Computed values

We ran r2SCAN on SrCuF5 in C2/c, No. 15 and found that its d_NN(Cu–F) is 1.84 angstrom and its d_NN(Sr–F) is 2.37 angstrom. When BiTaTe2 in P1 is calculated with r2SCAN+rVV10, the d_NN(Ta–Te) is 2.75 angstrom, the d_NN(Bi–Te) is 2.97 angstrom and the minimum Bi–Bi interatomic distance is 3.03 angstrom. We ran r2SCAN+rVV10 on La4ON2 in R-3m, No. 166 and found that its d_NN(La–N) is 2.56 angstrom and its d_NN(La–O) is 2.63 angstrom. We ran r2SCAN+U on Ni13Al4Sb2Si2O28 in C2/m, No. 12 and found that its d_NN(Si–O) is 1.60 angstrom, its d_NN(Al–O) is 1.74 angstrom, its d_NN(Ni–O) is 1.93 angstrom and its d_NN(Sb–O) is 1.99 angstrom. When Tl3HoSc2Te6 in C2/m, No. 12 is calculated with r2SCAN+rVV10, the d_NN(Sc–Te) is 2.95 angstrom, the d_NN(Ho–Te) is 3.04 angstrom and the d_NN(Tl–Te) is 3.37 angstrom. When C16H15NO4 in P-1, No. 2 is calculated with r2SCAN+rVV10, the d_NN(H–O) is 1.02 angstrom, the d_NN(C–H) is 1.08 angstrom, the d_NN(C–O) is 1.24 angstrom, the d_NN(C–N) is 1.29 angstrom and the minimum C–C interatomic distance is 1.38 angstrom. We ran r2SCAN on Y2Fe3Ru in P63/mmc, No. 194 and found that its minimum Fe–Fe interatomic distance is 2.58 angstrom, its d_NN(Fe–Ru) is 2.65 angstrom and its d_NN(Y–Ru) is 3.06 angstrom. We ran r2SCAN on SrMg2InGe in I4mm, No. 107 and found that its d_NN(In–Ge) is 2.71 angstrom, its d_NN(Mg–Ge) is 2.78 angstrom and its d_NN(Sr–Ge) is 3.49 angstrom.